Within DFT-LDA, Sc2O3 (P42/mcm) is found to have a heat of formation of -3.51 eV per atom. Experiment gives Sc2O3 (Ia-3) a formation enthalpy of -1918.8 kJ/mol (298 K). Within PET-OMat-S (machine-learned potential), ordered ZnS0.5Se0.5 (P3m1) (under biaxial strain of +1.5% in the (0001) plane) is found to have a strain-induced change in total energy of 3.874 meV per atom and an avg. in-plane stress (+ = tension) of 1.845 GPa. Li4CuF5 (R-3m) was studied in PET-MAD-S 1.6 (machine-learned potential) (remark: without LO-TO splitting), where its highest optical phonon frequency at Γ equals 616 cm⁻¹. Within optB86b-vdW, Pb2BiNbO6 (Amm2) (under biaxial strain of -2% in the (010) plane) is found to have a hole eff. mass (directional harmonic avg.) of 0.670 m_e. Within GW (G0W0@PBEsol), ScGe2SbSe5 (P3m1) is found to have a calculated band gap of 0.88 eV. Within optB88-vdW, K3Sb2Cl9 (P321) (under biaxial strain of +1.5% in the (0001) plane) is found to have an average electron effective mass of 0.96 m_e. Within GGA-PBE, Ti2Nb3ZrN6 (P3m1) is found to have an electronic DOS in a window of about ±0.4 eV centered on the Fermi energy of 0.412 states/eV per atom. Within r²SCAN, Al6N5As (Cm) is found to have a heat of formation of -1.24 eV per atom.